First-principles data

crystal	space group	case	functional	remark	result	experimental value
Au2 Sb1 Te1(112̄0) surface	R3̄m, rhombohedral	d_slab = 6.1 Å	r2SCAN+SOC	-	density of states within about 0.2 eV of the Fermi level 0.447 states/eV per atom	-
Hf1 Mo1 O10 V2	Pmn2₁, orthorhombic	Sn replacing vanadium (Sn_V) (site 2 of 2), 1/4 substitution	PBEsol	-	computed widest gap near the Fermi level 2.181 eV; computed gap between filled and empty levels 0.000 eV	-
Ni5 Pd1(101̄0) surface	P3̄m1, trigonal	d_slab = 4.4 Å	r2SCAN+rVV10	-	surface energy 2.5 J/m2	-
Ga4PAsSb2	I-4	-	HSE06	-	computed widest gap near the Fermi level 1.276 eV; computed gap between filled and empty levels 1.276 eV	-
Ag1 In1 Ir1 Mg1	F4̄3m, cubic	-	PBEsol	-	density of states within about 0.2 eV of the Fermi level 0.398 states/eV per atom; mean Fermi velocity 7.946 10⁵ m/s; shear modulus (Hill average) 32.00 GPa; Young's modulus (Hill average) 88.76 GPa; elastic constant C11 139.6 GPa; elastic constant C12 126.3 GPa	-
Ag2 Au1 Sr1	R3m, rhombohedral	Mg replacing Ag (MgAg) (10-fold site), 1/16 substitution	r2SCAN	-	lattice constant a 4.696 Å; lattice constant c 15.60 Å; mean distance from the doped site to its 10 nearest neighbours 3.057 Å; change in volume per atom 0.864 %	-
Ni1 Pt5(010) surface	Cmmm, orthorhombic	d_slab = 11.6 Å	PBEsol	-	work function 5.7 eV	-
C1 Mo2 N1 Ta2	P3̄m1, trigonal	-	HSE03+SOC	-	density of states within about 0.2 eV of the Fermi level 0.480 states/eV per atom	-
Ca1 Ge1 In1	P6₃/mmc, hexagonal	neutral Ca vacancy (VCa) (next to 6 Ge), 36-atom supercell	HSE12	-	density of states within about 0.4 eV of the Fermi level 0.117 states/eV per atom	-
L12 FePd₃	-	-	LDA (VWN)	-	density of states within about 0.4 eV of the Fermi level 1.087 states/eV per atom; spin polarisation near the Fermi level -51.59 %; largest spin moment on one atom 3.236 μB	ordered moment 2.7 μB (Cu3Au type, for Fe)
Al1 Au6 Ba2 Mg1(101̄0) surface	R3̄m, rhombohedral	d_slab = 7.9 Å	r2SCAN	-	work function 3.7 eV	-
RhAg3Zn4	P4/mmm	(110) surface, 4.3 Å film	HSE06	doubtful	density of states within about 0.2 eV of the Fermi level 0.230 states/eV per atom	-
Ge5Si4C	Imm2	Al substituting for Si (site 1 of 4), 1 in 20	r2SCAN+SOC	-	density of states within about 0.4 eV of the Fermi level 0.091 states/eV per atom	-
α-nickel molybdate	-	Pt replacing Ni (PtNi) (site 2 of 2), 1/4 substitution	LDA	-	computed gap between filled and empty levels 0.118 eV	-
Ba4TeI4	C2/m	(110) surface, 9.2 Å film	BLYP	-	electron affinity 1.3 eV	-
Co4 Ge6 Ti1	-	film, in (100) orientation,, slab thickness of about 9 Å, surface indexed in the ordered cell	PBEsol	-	net magnetic moment 0.1 μB/atom	-